Simulation summary

## Al5AgSe8 (P-42m, No. 111), (001)-oriented surface, terminated by a half layer of Ag, with 2 Se beneath
r2SCAN+rVV10 results
directionally averaged tensile surface stress: 0.0 N/m

## CaIrIn4 (Pmma), (100) surface, ending in half a plane of In over In and CaIrIn
r²SCAN results
directionally averaged tensile surface stress: 0.3 N/m

## alpha-AgSbS2 (C2/c, No. 15), (102)-oriented surface, S-terminated, with S and Ag2Sb2 beneath
r²SCAN results
directionally averaged tensile surface stress: 0.1 N/m

## Mg2SrAs2 (P-3m1, No. 164), (10-11)-oriented surface, Mg-terminated, with As beneath
r2SCAN+rVV10 results
directionally averaged tensile surface stress: 0.5 N/m

## PdLi3 (Fm-3m, No. 225), (100)-oriented surface, terminated by a half layer of Li, with LiPd beneath
r²SCAN results
directionally averaged tensile surface stress: 1.4 N/m

## IrTiBa2O6 (Fm-3m, No. 225), (110)-oriented surface, terminated by a half layer of O, with Ba2TiIrO2 beneath
r²SCAN results
directionally averaged tensile surface stress: 0.3 N/m

## IrBiO4 (P2_1/c, No. 14), (10-1)-oriented surface, terminated by 2 O, with O beneath
r²SCAN results
directionally averaged tensile surface stress: 1.2 N/m

## PtNbB (Cmcm, No. 63), (100)-oriented surface, PtNbB-terminated, with PtNbB beneath
r²SCAN results
directionally averaged tensile surface stress: 1.5 N/m

## CoY2C (Immm, No. 71), (105)-oriented surface, Y-terminated, with CoC beneath
r2SCAN+rVV10 results
directionally averaged tensile surface stress: 0.8 N/m

## AlRu3Sc4 (R-3m, No. 166), (10-11)-oriented surface, terminated by a half layer of Al, with Sc beneath
r²SCAN results
directionally averaged tensile surface stress: 1.6 N/m

## SnPtSm (Pnma, No. 62), (100)-oriented surface, Sm-terminated, with Sn beneath
r²SCAN results
directionally averaged tensile surface stress: 0.9 N/m

## Cs2Ge2Se5 (C2/c, No. 15), (100)-oriented surface, Se-terminated, with Se and Cs beneath
r2SCAN+rVV10 results
directionally averaged tensile surface stress: 0.1 N/m

## Sn2Ag2Ba (I4/mmm, No. 139), (001)-oriented surface, terminated by a half layer of Ba, with Sn beneath
r²SCAN results
directionally averaged tensile surface stress: 0.0 N/m

## AlZn4Sr2Si3 (P-4m2, No. 115), (112)-oriented surface, ZnSi-terminated, with Sr2Zn2AlSi beneath
r²SCAN results
directionally averaged tensile surface stress: 0.9 N/m

## KCeGeSe4 (P21), (10-1) surface, ending in Ce over Se
r2SCAN+rVV10 results
directionally averaged tensile surface stress: -0.1 N/m

## Y3Ge4 (Cmcm, No. 63), (100)-oriented surface, Y3Ge4-terminated, with Y3Ge4 beneath
r²SCAN results
directionally averaged tensile surface stress: -0.1 N/m

## In2IrLa (Cmcm, No. 63), (100)-oriented surface, In2IrLa-terminated, with In2IrLa beneath
r²SCAN results
directionally averaged tensile surface stress: 1.7 N/m

## PtZrSi (Pnma, No. 62), (100)-oriented surface, Zr-terminated, with Pt beneath
r²SCAN results
directionally averaged tensile surface stress: -0.2 N/m

## NbIr (P4/mmm), (100) surface, ending in half a plane of Ir over Nb
r²SCAN results
directionally averaged tensile surface stress: 1.9 N/m

## Ir3MnLa2 (R-3m, No. 166), (01-12)-oriented surface, terminated by a half layer of MnIr, with La beneath
r²SCAN results
directionally averaged tensile surface stress: 2.5 N/m

## PdNbZr2 (P4/mmm, No. 123), (101)-oriented surface, terminated by a half layer of Nb, with Zr beneath
r²SCAN results
directionally averaged tensile surface stress: 1.2 N/m

## rock-salt TbN, (100)-oriented surface, TbN-terminated, with TbN beneath
r²SCAN results
remark: 4f levels left out
directionally averaged tensile surface stress: 2.4 N/m

## Ga4Ba3Si2 (C2/m, No. 12), (100)-oriented surface, terminated by a half layer of Ba, with Ga and Si beneath
r²SCAN results
directionally averaged tensile surface stress: 0.1 N/m

## stannite SnCdAg2S4, (102)-oriented surface, SnCdAg2S4-terminated, with SnCdAg2S4 beneath
r2SCAN+rVV10 results
directionally averaged tensile surface stress: 0.4 N/m